At the RPBE level, HfZrO4 in P21 (-3.6% biaxial strain in the (001) plane) shows a calculated smallest direct gap of 4.149 eV.